First-principles data

With r²SCAN, we obtain for Co8PdGe8Te7 (space group P1) an elastic shear modulus of 70 GPa and a Young's modulus (Y) of 173 GPa.